Computed values

Compound	Space group	Case	Theory	Remark	Result
H3OBr	No. 160	2D sheet, 1-layer-thick film	HSE06+D3	doubtful	IP 8.55 eV
La4InTe3	No. 139	(100) surface, film 9.6 angstroms in thickness	PBEsol	-	vacuum work function 3.18 eV